When the Al4La3Ge2(010) surface (C2/m, no. 12) (slab thickness = 4.3 Å) is calculated with DFT (PBEsol), the average nearest-neighbor distance ⟨dNN⟩ is 2.722 Å, the slab thickness between the outermost nuclei is 3.136 Å and the min. internuclear distance is 2.601 Å.
We ran DFT (r2SCAN) on the Ni3Co3W2(10-10) surface (R32, no. 155) (slab thickness = 9.7 Å) and found that its average nearest-neighbor distance ⟨dNN⟩ is 2.349 Å, its slab thickness between the outermost nuclei is 8.269 Å and its min. internuclear distance is 2.282 Å.
We ran hybrid DFT (HSE06) on the ordered Rb0.5K0.5SbS2(100) surface (C2, no. 5) (slab thickness = 7.6 Å) and found that its average nearest-neighbor distance ⟨dNN⟩ is 2.606 Å, its slab thickness between the outermost nuclei is 5.602 Å and its min. internuclear distance is 2.391 Å.
When the ordered In0.25Al0.75P0.5Sb0.5(11-20) surface (P3m1, no. 156) (slab thickness = 10.4 Å) is calculated with hybrid DFT (HSE06), the average nearest-neighbor distance ⟨dNN⟩ is 2.480 Å, the slab thickness between the outermost nuclei is 9.236 Å and the min. internuclear distance is 2.306 Å.
We ran DFT (r2SCAN) on the L12 Pt3Ti(311) surface (Pm-3m, no. 221) (slab thickness = 3.5 Å) and found that its average nearest-neighbor distance ⟨dNN⟩ is 2.552 Å, its slab thickness between the outermost nuclei is 2.334 Å and its min. internuclear distance is 2.470 Å.
When the GaZn3La4(11-20) surface (R-3m, no. 166) (slab thickness = 5.2 Å) is calculated with DFT (r2SCAN), the average nearest-neighbor distance ⟨dNN⟩ is 3.088 Å, the slab thickness between the outermost nuclei is 3.039 Å and the min. internuclear distance is 3.046 Å.
We ran DFT (PBEsol) on a (010) film of Ti2Nb2In (about 11 Å thick (on the ordered crystal's own axes), with Al for the outermost In) and found that its average nearest-neighbor distance ⟨dNN⟩ is 2.680 Å, its separation of the outermost nuclei along the surface normal is 8.708 Å and its distance from a substituent to the closest unsubstituted atom of the slab is 2.723 Å.
When the (110) face of lead hexafluorozirconate (PbZrF6) (Cmme, no. 67) (slab thickness = 12.5 Å) is calculated with hybrid DFT (HSE06), the average nearest-neighbor distance ⟨dNN⟩ is 2.094 Å, the slab thickness between the outermost nuclei is 11.89 Å and the min. internuclear distance is 1.951 Å.